r²SCAN on r²SCAN+rVV10 geometries predicts that a surface Si atom (bonded to 3 O, and to O of the adsorbate; 3.3 Å below the adsorbate-free surface's top heavy atom) beside reacted Hf(OMe)4 (split into C3H9HfO3 (on O) and CH3O (on Si)) on SiO₂ (amorphous, 4.1 surface F per nm²) (coverage 0.69 per nm²) (remark: one small patch, and a learned potential made the glass; the surface is metastable, as it has a lower form; other products may be lower) has a Si Bader charge (ground state) of 3.22 e and a final-state partial charge on Si from Bader analysis, including the charge of the core hole of 3.48 e.